Calculated properties

At the HSE06 hybrid DFT level, W4SeTe7 [Cm] (+1.6% uniaxial strain along [001], other dimensions held) shows a theoretical smallest direct gap of 1.168 eV. At the r2SCAN meta-GGA level, Na2TlAsSe4 [I-42m] shows a theoretical smallest direct gap of 1.646 eV.